formula  space group  case  theory  remark  result
orthorhombic MoB  -  -  WC  -  electronic DOS in a window of about ±0.2 eV centered on the Fermi energy 0.455 states/eV per atom; mean magnitude of the group velocity on the Fermi surface 5.793 10⁵ m/s
NbCo2Cu  #225  in the NbCo2Al lattice  LAK  -  electronic DOS in a window of about ±0.2 eV centered on the Fermi energy 0.918 states/eV per atom; mean magnitude of the group velocity on the Fermi surface 3.051 10⁵ m/s; spin polarization near E_F -20.85 %; maximum spin magnetic moment on a single atom 1.818 μB
Zr4PdAu  #97  in the Zr4PdCu lattice  LDA  -  electronic DOS in a window of about ±0.2 eV centered on the Fermi energy 1.034 states/eV per atom
SrAlO3  #221  +3% shear, axes [110] and [001]  revTPSS  -  electronic DOS in a window of about ±0.2 eV centered on the Fermi energy 0.711 states/eV per atom; E(ε) − E(0) 2.329 meV atom⁻¹; shear stress component 2.305 GPa
BaPtSn3  #107  -  optPBE-vdW  -  electronic DOS in a window of about ±0.2 eV centered on the Fermi energy 0.362 states/eV per atom
YPd  Cmcm  on the lattice of YNi  HSE06  doubtful: it relaxed to a cell whose proportions differ from the given one's by over 8%  electronic DOS in a window of about ±0.2 eV centered on the Fermi energy 0.524 states/eV per atom; mean magnitude of the group velocity on the Fermi surface 5.545 10⁵ m/s
TiNbAu  #129  -  HISS+SOC  -  electronic DOS in a window of about ±0.2 eV centered on the Fermi energy 0.605 states/eV per atom
Ti2Zn3Ga  Pmm2  on the lattice of Zr2Zn3Ga  PBEsol  -  electronic DOS in a window of about ±0.2 eV centered on the Fermi energy 0.707 states/eV per atom; polarization-averaged intraband plasma energy 3.012 eV; ρ_0λ averaged over transport directions 16.34 10⁻¹⁶ Ω m²
Ti3Cu2  I4/mmm  at 4 GPa  PBEsol  -  electronic DOS in a window of about ±0.2 eV centered on the Fermi energy 1.023 states/eV per atom
Mo3N  #182  -  PBEsol  -  electronic DOS in a window of about ±0.2 eV centered on the Fermi energy 0.676 states/eV per atom
Ba2TiS2Te2  I4/mmm  on the lattice of Ba2ZrS2Te2  AM05  -  electronic DOS in a window of about ±0.2 eV centered on the Fermi energy 0.294 states/eV per atom
YGaGe2  #123  -  r²SCAN  -  electronic DOS in a window of about ±0.2 eV centered on the Fermi energy 0.347 states/eV per atom; polarization-averaged intraband plasma energy 7.693 eV; bare in-plane plasma frequency ω_p,ab 7.839 eV; Drude ħω_p (c-axis component) 7.392 eV; ρ_0λ averaged over transport directions 9.458 10⁻¹⁶ Ω m²; ab-plane ρ × λ 9.203 10⁻¹⁶ Ω m²
HfV5  #65  -  BLYP  -  electronic DOS in a window of about ±0.2 eV centered on the Fermi energy 1.700 states/eV per atom
TaWB  #63  -  optB86b-vdW  -  electronic DOS in a window of about ±0.2 eV centered on the Fermi energy 0.307 states/eV per atom
HfCuSi2  P4/nmm  -  MS-B86bl  -  electronic DOS in a window of about ±0.2 eV centered on the Fermi energy 0.397 states/eV per atom
TiVAlN  P-6m2  -  HSE06  -  electronic DOS in a window of about ±0.2 eV centered on the Fermi energy 0.488 states/eV per atom
Hf4GaPC2  P-6m2  -  r²SCAN  -  electronic DOS in a window of about ±0.2 eV centered on the Fermi energy 0.322 states/eV per atom
Sc2IrNi3  #166  -  WC  -  electronic DOS in a window of about ±0.2 eV centered on the Fermi energy 0.963 states/eV per atom
Zr2CoNi  #11  biaxial ε_∥ = -0.5%, (001) plane  PBEsol  -  electronic DOS in a window of about ±0.2 eV centered on the Fermi energy 0.843 states/eV per atom; E(ε) − E(0) 0.430 meV atom⁻¹; direction-averaged in-plane stress σ_ip (positive for tension) -0.827 GPa
TaSb4  #15  -  PBEsol+SOC  -  electronic DOS in a window of about ±0.2 eV centered on the Fermi energy 0.459 states/eV per atom
LuRhPtAu  #47  in the ScRhPtAu lattice  vdW-DF-cx  -  electronic DOS in a window of about ±0.2 eV centered on the Fermi energy 0.744 states/eV per atom; mean magnitude of the group velocity on the Fermi surface 3.482 10⁵ m/s
TiFeCoGa  #216  -  LDA  -  electronic DOS in a window of about ±0.2 eV centered on the Fermi energy 0.189 states/eV per atom; mean magnitude of the group velocity on the Fermi surface 2.466 10⁵ m/s
HfZrCGe  #187  -  TM  -  electronic DOS in a window of about ±0.2 eV centered on the Fermi energy 0.341 states/eV per atom
TiMoPt2Al4  #47  -  HSEsol  -  electronic DOS in a window of about ±0.2 eV centered on the Fermi energy 0.439 states/eV per atom